First-principles data

1. AlIn3As4 [#215], point defect Cr_{i}, ordered alloy, chemical potentials referenced to the elemental phases: r2SCAN+rVV10 with HSE06 band edges (remark: a lower state may be missing; not checked against measurements) defect formation energy at mid-gap 1.14 eV, favored charge state for the Fermi level at the gap center 1 e